DFT results

Crystal & Space group & Case & Method & Remark & Result \\
\hline
Y3Ru3Ga8 & C2/m & Fe substituting for Ru (4-fold site), 1 in 6 & DFT (PBEsol) & - & substitution energy 0.57 eV \\
Fe2CoNi & R3m & (11-20) surface, 7.4 Å film & DFT (r2SCAN) & - & magnetic moment 2.12 μB/atom \\
AlCuMg$_2$(0001) slab & P6$_3$/mmc & 12.6 Å thick layer & vdW-DF & doubtful: it includes the strain energy of another functional's geometry & surface energy 0.85 J/m2 \\
B$_4$PAs$_2$Sb & Pmm2 & Si substituting for P (SiP), 1 of 8 replaced & DFT (r2SCAN) & - & lattice constant a 3.417 Å; lattice constant b 3.419 Å; lattice constant c 9.725 Å; mean distance from the doped site to its 4 nearest neighbours 2.068 Å; change in volume per atom 0.196 % \\
HfTe5 & Cm & - & rVV10 & without LO-TO splitting & highest zone-center phonon 169 cm-1 \\
K2NiF4-type Ca2SiO4 & I4/mmm & (100) surface, 5.3 Å film & DFT-LDA & - & theoretical band gap 2.35 eV \\
CoAgAl2 & I-4m2 & (100) surface, 11.0 Å film & hybrid DFT (HSE06) & doubtful: it includes the strain energy of another functional's geometry & surface energy 1.52 J/m2 \\
δ′-Ti2N & I41/amd & W substituting for Ti, 1 in 20 & r2SCAN+SOC & doubtful: it includes the strain energy of another functional's geometry & substitution energy 1.84 eV \\
Al$_3$ZnNi$_4$(110) slab & P4/mmm & 10.1 Å thick layer & HSE12 & - & work function 4.82 eV \\
MgSe$_2$(001) slab & C2/m & 9.7 Å thick layer & hybrid DFT (HSE06) & - & theoretical smallest direct gap 2.221 eV \\
LaYSc6 & P-6m2 & Zr substituting for Sc (site 2 of 2), 8.33% Zr & HLE17 & - & density of states within about 0.4 eV of the Fermi level 1.904 states/eV per atom \\
SnHfO$_4$ & I4$_1$/amd & - & DFT (PBEsol) & - & volume 12.9 Å³/atom \\
TiNaCs$_2$Br$_6$ & Fm$\bar{3}$m & - & DFT (PBEsol) & - & lowest optical phonon at the zone centre (negative if imaginary) 19.49 cm⁻¹ \\
SrNiF4 & - & (010) film, about 7 Å thick (on the ordered crystal's own axes) & BEEF-vdW & not the ground state & ionization potential 6.34 eV \\
ZnMgS$_2$ & P$\bar{4}$m2 & Ga substituting for Zn (GaZn), 1 of 8 replaced & DFT (PBEsol) & - & net spin moment of the cell 0.926 μB; largest spin moment on one atom 0.225 μB \\
IrV$_2$Te$_6$ & C2/m & - & DFT (r2SCAN) & - & lattice constant a 19.74 Å; lattice constant b 4.030 Å; lattice constant c 5.643 Å; density 7.841 g/cm³; mean distance to the nearest neighbour 2.690 Å; β of the conventional cell 90.39 ° \\
BeCN2 & I-4m2 & - & PET-MAD-S 1.6 (machine-learned potential) & - & formation energy -0.57 eV/atom \\
V$_3$Ti$_5$C$_2$N$_2$(010) slab & Cm & 6.8 Å thick layer & DFT (r2SCAN) & - & mean distance to the nearest neighbour 2.002 Å; distance between the film's outermost nuclei 6.193 Å; shortest distance between two atoms 1.932 Å \\
nickel(II) molybdate & Cmcm & - & HISS & - & magnetic moment 0.33 μB/atom \\
Rh$_4$ZrHfMg$_2$ & P4/mmm & Ti substituting for Hf (TiHf), 1 of 4 replaced & r2SCAN+rVV10 & - & density of states within about 0.4 eV of the Fermi level 0.276 states/eV per atom \\
FrNbF6 & R-3 & - & DFT (r2SCAN) & - & shear modulus (Hill average) 5.79 GPa; Young's modulus (Hill average) 15.38 GPa; elastic constant C11 32.28 GPa; elastic constant C12 10.58 GPa; elastic constant C13 3.81 GPa \\
Hf$_4$KCs$_3$Te$_8$ & R3m & - & hybrid DFT (HSE06) & - & volume 33.4 Å³/atom \\
B$_7$N$_5$P$_2$ & R3m & Te substituting for P (TeP) (site 1 of 2), doped with 25% tellurium & DFT (r2SCAN) & - & mean distance from the doped site to its 4 nearest neighbours 2.637 Å; change in volume per atom 7.035 % \\
Ga$_2$NiRh$_3$(11$\bar{2}$0) slab & P$\bar{3}$m1 & 8.4 Å thick layer & DFT (PBEsol) & - & surface energy 1.97 J/m2 \\